Crystal & Symmetry & Theory & m*_DOS,e [m_e] & DOS effective mass md* for holes [m_e] & Smallest vertical gap to the next band up among states near the conduction band edge [eV] & Electron effective mass in the lightest direction [m_e] & Heaviest principal electron mass [m_e] & Energy of the lowest opposite-spin conduction state above the conduction band minimum [eV] \\
\hline
rhombohedral BaCdMoO6Sr & R-3, No. 148 & r2SCAN+rVV10 & 6.84 & 4.82 & 0.02 & 3.64 & 4.24 & 0.00 \\